{"formula": "Ni2BaP2", "sg": "No. 139", "case": "(001)-plane biaxial strain: +3.6%", "xc": "hybrid DFT (HSE06)", "average volume per atom [Å^3/atom]": 19.4}